{"compound": "GeBi₃SbTe₇", "space_group": "#156", "system": "point defect Oᵢ⁰, 36-atom supercell", "method": "rVV10", "largest shift of a host atom [Å]": 0.453}
{"compound": "K₅RbS₆", "space_group": "#38", "system": "point defect Oᵢ⁰, 36-atom supercell", "method": "DFT (PBE)", "largest shift of a host atom [Å]": 0.345}
{"compound": "B2 RuSi", "system": "point defect Cᵢ⁰, 32-atom supercell", "method": "DFT (PBEsol)", "largest shift of a host atom [Å]": 0.332}
{"compound": "HfZrTi₄N₆", "space_group": "#2", "system": "point defect Oᵢ⁰, 24-atom supercell", "method": "DFT (r2SCAN)", "largest shift of a host atom [Å]": 0.254}
{"compound": "CsCu₂I₃", "space_group": "#63", "system": "point defect Csᵢ⁰, 24-atom supercell", "method": "DFT (PBE)", "largest shift of a host atom [Å]": 1.333}
{"compound": "Zr₃Fe₄Sb₂", "space_group": "#157", "system": "point defect V(Zr)⁰, 27-atom supercell", "method": "DFT (PBEsol)", "remark": "doubtful", "largest shift of a host atom [Å]": 0.746}
{"compound": "Ce₂O₃", "space_group": "#164", "system": "point defect Cuᵢ⁰, 30-atom supercell", "method": "DFT (PBEsol)", "largest shift of a host atom [Å]": 0.100}
{"compound": "hcp Re", "system": "point defect Reᵢ⁰, 48-atom supercell", "method": "DFT (r2SCAN)", "largest shift of a host atom [Å]": 1.322}
{"compound": "rocksalt HfN", "system": "point defect Nᵢ⁰, 32-atom supercell", "method": "DFT (PBE)", "largest shift of a host atom [Å]": 0.331}
{"compound": "ZrSeTe", "space_group": "#156", "system": "point defect Hᵢ⁰, 27-atom supercell", "method": "r²SCAN+D3(BJ)", "largest shift of a host atom [Å]": 0.224}
{"compound": "rutile NiF₂", "space_group": "#136", "system": "point defect Hᵢ⁰, 24-atom supercell", "method": "DFT (PBEsol)", "largest shift of a host atom [Å]": 0.510}
{"compound": "LiSbTe₂", "space_group": "#164", "system": "point defect Sbᵢ⁰, 36-atom supercell", "method": "DFT (PBEsol)", "largest shift of a host atom [Å]": 3.373}